amorphous InGaZnO4 quenched at 3 K/ps, In atom (neighbours O at 2.11, 2.14, 2.14, 2.20 and 2.22 Å; nearest metal Zn at 2.99 Å; 5.42 Å from the defect) at an O vacancy (charge +1; the missing O was bonded to 1 In, 1 Ga and 2 Zn; nearest metals Zn at 1.9 Å, Ga at 2.0 Å, In at 2.5 Å, Zn at 2.9 Å and Ga at 3.7 Å); LAK on r2SCAN geometries (remark: a learned potential made the glass; this form is never the stable one in HSE06); s-like net spin within the atom's PAW radius: 0.003 electrons; p component of the local spin magnetization in the PAW sphere: 0.001 electrons; l = 2 spin population in the atom's PAW augmentation sphere: 0.001 electrons
tantalum disilicide (TaSi2) (space group P6222), neutral vacancy on the Si sublattice (V_Si), removed Si referred to the pure element; r2SCAN+rVV10 on rescaled r2SCAN geometries (remark: not checked against measurements); formation energy E_f: 2.07 eV
HfO2, polar orthorhombic phase (Pca21), (001) film at -2% biaxial strain, uniform polarization reversal with oxygen crossing the cation planes, through Pbcm; r2SCAN+rVV10; anion switching displacement relative to the cations (mean): 0.676 Å; effective charge per anion over the polarisation reversal path: -1.98 e
gaseous NI2⁺, triplet, cation of: nitrogen diiodide; PBE0-D3(BJ)//ωB97X-D3(BJ) (remark: the singlet is spin-contaminated, so the true gap may differ much; a ground state's spin is unsure); S–T gap E_singlet − E_triplet (without ZPVE): 0.06 eV
aqueous cleavage of the P-O bond of PO(OH)2-OPO(OH)2 (a cluster model of phosphosilicate glass) by water (helped by H3PO4), 3 further explicit waters, etchant at 1 mol/L, direct path with no adduct; ωB97M-V/C-PCM//B3LYP-D4 (remark: this method missed its lab check); ΔGRC relative to isolated reactants (T = 25 °C): -29.1 kJ/mol; ΔGTS vs. isolated reactants (P–O formation + P–O scission + 2 H transfers, T = 25 °C): 92.9 kJ/mol; Gibbs energy ΔG of the post-reactive complex relative to the reactants at infinite separation (25 °C): -57.5 kJ/mol
gaseous Al(NMe2)2(OH); PBE0-D3(BJ); distance from the central Al to the ligand N atom: 1.768 Å; distance from the central Al to the ligand O atom: 1.701 Å; IAO charge on the central Al: 1.31 e; QTAIM atomic charge q(Al) at the central atom: 2.46 e
Ir(acac)(CO)2 adsorbed on Si-terminated IrSi(011) (axes b < a < c), acac: acetylacetonate; optB88-vdW//rev-vdW-DF2 (remark: the same calculation in rev-vdW-DF2 missed its lab check on binding energies); ΔG_ads (harmonic approximation, 200 °C, 10 Pa): -1.17 eV; ΔG_ads (harmonic approximation, 300 °C, 10 Pa): -0.86 eV; ΔG_ads (harmonic approximation, 400 °C, 10 Pa): -0.56 eV
otherwise unpassivated Si(001)-2×1 surface, band of the Si-Si stretch of SiH bonded to Ge and two Si (mixed with the motion of the slab's own bonds; one mode per cell) at the reacting site after the step SiH2* → SiH* + H* (bridging neighbouring atoms of two dimers in one row (Si and Ge)), 2.4 nm² cell; rev-vdW-DF2 (remark: the product may have lower forms); mean bond length ⟨r⟩ of the stretching bonds: 2.387 Å
GaN(11-20) clean surface, neutral Si atom on Ga's site, 1.14 nm² cell; r2SCAN+rVV10 (remark: the reference has a trapped carrier, so it depends on that one's depth); Bader charge of the Si atom (in the top atomic layer): 2.37 e; Bader charge of the Si atom (in the second atomic layer): 3.15 e; Bader charge of the Si atom (in the third atomic layer): 3.14 e; Bader charge of the Si atom (in the fourth atomic layer): 3.14 e; Bader charge of the Si atom (in the fifth atomic layer): 3.14 e
HfO2 (Pca2₁) doped with Ti at 6.25% of the cation sublattice, (111) film at -1% biaxial strain, one quasi-random Hf30Ti2O64 cell; LDA (remark: not checked against measurements); mean static dielectric constant at fixed strain: 21.9; out-of-plane static dielectric constant at fixed strain: 22.8; direction-averaged optical permittivity: 5.33; static dielectric constant along the long a axis at fixed strain: 19.8; static relative permittivity εr along the b axis at constant strain: 24.4; κ along the polar axis c (static, fixed strain): 21.5
amorphous Ta2O5 surface bearing 4.7 OH groups per nm², reaction [C2H5O]* + Ru(EtCp)2 → EtCp* + [C2H5O]Ru(EtCp) (Ru(EtCp)2 = bis(ethylcyclopentadienyl)ruthenium) at a full inhibitor layer of ethanol (bound by EtOH + OH* → C2H5O* + H2O; 4.7 per nm²), 1.27 nm² cell; ωB97M-V//r2SCAN+rVV10 (remark: not checked against measurements; one patch of a glass that a learned potential made; the separated products may be too high; the slab has a lower form); E(separated products) − E(separated reactants): 2.67 eV
asymmetric (1 0 1)/(1 -1 0) GB (θ = 80°) in NiSi with the MnP structure; r2SCAN (remark: not checked against measurements); grain-boundary energy γGB: 1.11 J m⁻²
polar orthorhombic HfO2 (space group 29) with cation-site Sr at 3.12% and compensating O vacancies on 1.56% of the O sublattice, (111) film at -2% biaxial strain, one quasi-random Hf31SrO63 cell, uniform polarization reversal with the polar and spacer layers swapping roles; r2SCAN+rVV10 (remark: this method missed its lab check; real films switch at far lower fields); intrinsic Ec from the steepest slope of the path (forward): 13.4 MV/cm; intrinsic Ec from the steepest slope of the path (backward): 9.3 MV/cm
an interstitial H2 molecule in amorphous In-Ga-Zn oxide (In:Ga:Zn = 1:3:6), mean over sites beside voids; HSE06 (relaxed in HSE06) + transition-state theory with r2SCAN prefactors (remark: a learned potential made the glass; not checked against measurements); log10(Γ/s⁻¹) for H2 site-to-site hopping via the lowest barrier, q = 0, T = 100 °C: -1.3; log10(Γ/s⁻¹) for H2 site-to-site hopping via the lowest barrier, q = 0, T = 250 °C: 2.5; log10(Γ/s⁻¹) for H2 site-to-site hopping via the lowest barrier, q = 0, T = 400 °C: 4.7
wurtzite AlN with Zn on 4.17% of the cation sites and O on 4.17% of the anion sites, stress-free, one quasi-random Al46Zn2N46O2 cell, single domain; LDA (remark: not checked against measurements); C11: 383 GPa; C12: 141 GPa; C13: 112 GPa; C33: 365 GPa; C44: 111 GPa
Mo deposition on an Mo(110) substrate by thermal ALD with sequential exposures to MoOF4 and then B2H6, doses: 10 Pa for 2 s then 100 Pa for 10 s, with 5 s purges; a mean-field microkinetic model on RPBE//rev-vdW-DF2 (worse than guessing on published processes) (remark: this model missed its lab check; saturation is unsure, as dense layers rebuild the surface); low-temperature edge of the ALD window for temperatures scanned from 50 to 400 °C: 325 °C; atomic layer deposition window, upper temperature (scanned 50–400 °C): 400 °C
O dangling bond (backed by one Si) near the interface of SiO2 on Si(001), 3.8 Å into the amorphous SiO2 from interface 1, total charge 0, reaction: O-H → bare O + H on a nearby anion; HISS + transition-state theory with a kT/h prefactor (remark: one path at one site in one model; a route with other bond changes is lower; not checked against measurements); log10 of the forward rate constant (s⁻¹) from the ZPE-corrected barrier at 125 °C: -20.6; log10 of the forward rate constant (s⁻¹) from the ZPE-corrected barrier at 400 °C: -6.7; log10(k_rev/s⁻¹) with zero-point energy correction at 125 °C: 11.0; log10(k_rev/s⁻¹) with zero-point energy correction at 400 °C: 12.0
gallium nitride (GaN), vacancy–B defect pair (V_N–B_Ga), charge +3; r2SCAN; mean Bader charge on 2 Ga atoms at 3.6 Å from the defect centre: 1.62 e; mean Bader charge on 2 Ga atoms at 3.8 Å from the defect centre: 1.61 e
H at an interstitial site in amorphous In-Ga oxide (In:Ga = 3:1 at. ratio), 180-atom sample no. 2; r2SCAN + transition-state theory (remark: a learned potential made the glass; the activation energy is too high, to judge by measurements); activation energy for defect diffusion (charge +1, 100–400 °C): 1.19 eV; log10 D0 (cm²/s), q = +1, 100–400 °C: -3.0
4H-silicon carbide (space group P63mc), Fe in an interstitial position (Fe_i); DD-RSH-CAM; closest iron–carbon distance, charge state +2: 2.02 Å; closest iron–carbon distance, charge state +1: 2.10 Å; closest iron–carbon distance, charge state -1: 1.95 Å
silyl-transfer reaction NiCl2 + Si2H6 → Ni(SiH3)Cl + SiH3Cl in the gas phase; r2SCAN-D4//ωB97X-D3(BJ) (remark: not checked against measurements); enthalpy change from reactants to products at 298 K: 40.8 kJ/mol
amorphous Si3N4 with 4.3 NH2 and 4.3 NH per nm², reaction Mo(CO)6 → MoC6O6(NH2)* (in which the surface's Si-N bond parts, with what it took from the surface in brackets) at a full inhibitor layer of acetylacetone (enol) (bound by Hacac + NH2* → C5H7O2* + NH3; 3.4 per nm²), less one molecule per cell,, 1.16 nm² cell, gas at 10 Pa; transition-state theory on optB88-vdW//r2SCAN+rVV10 (remark: not checked against measurements; an unconfirmed saddle; its edge-sharing tetrahedra may be unusually reactive; one patch of a glass that a learned potential made; the slab has a lower form; with estimated vibrations); log10 of the first-order rate constant for reaction of the adsorbed species, in s⁻¹, at 250 °C: -3.9
polar orthorhombic (Pca21) Hf0.5Zr0.5O2 with Ca on 3.12% of the cation sites and compensating vacancies on 1.56% of the O sites, stress-free, one quasi-random Zr16Hf15CaO63 cell, uniform polarization reversal with oxygen crossing the cation planes, through Pbcm; r2SCAN (remark: the same calculation in r2SCAN+rVV10 missed its lab check; real films switch at far lower fields); intrinsic Ec from the steepest slope of the path (forward): 17.5 MV/cm; intrinsic Ec from the steepest slope of the path (backward): 17.5 MV/cm
non-crystalline In-Ga oxide of metal composition In:Ga = 1:5, Ga atom (neighbours O at 1.83, 1.84 and 1.85 Å; H at 1.63 Å; nearest metal Ga at 2.75 Å; 1.63 Å from the defect) at an O vacancy holding one H (charge +1; as H on metal; the missing O was bonded to 3 Ga; nearest metals Ga at 1.8 Å, Ga at 1.8 Å, Ga at 2.2 Å, Ga at 3.5 Å and Ga at 3.9 Å); HSE06 on r2SCAN geometries (remark: such values missed their lab check; a learned potential made the glass; the sign means little, as η is near 1); gallium-71 quadrupolar coupling C_Q: -19.1 MHz; EFG tensor asymmetry: 0.97